Computed values

crystal  symmetry  case  theory  remark  specific surface energy [J/m²]
Na3AlNb2O6  R-3m, rhombohedral  (0001) slab  r2SCAN  -  1.2
FeCoBe2  I4/mmm, tetragonal  (114) slab  r2SCAN  perhaps lowered by a distortion  2.6
GdAgTi2O6  Pmc21, orthorhombic  (111) slab  r2SCAN  -  1.2
ordered W0.5Mo0.5Si2  P4/mmm, tetragonal  (101) slab  r2SCAN  -  2.3
chalcopyrite BeGeN2  -  (110) slab  r2SCAN  -  2.3
LiLa2Mg16  R3m  (10-10) surface  r2SCAN  -  0.9
NiBe3  Pm-3m  (110) surface, no spin  r2SCAN  -  2.5
KAl3SnP4  P3m1, trigonal  (11-20) slab  r2SCAN+rVV10  -  0.9
La2YMg2  R-3m  (10-14) surface  r2SCAN  -  0.9
ZnSi3ON4  Cc, monoclinic  (110) slab  r2SCAN  -  1.5
FeCoGe2  P21, monoclinic  (001) slab  r2SCAN  -  1.2
ordered Hf0.5Zr0.5N  I41/amd, tetragonal  (100) slab  r2SCAN  -  1.6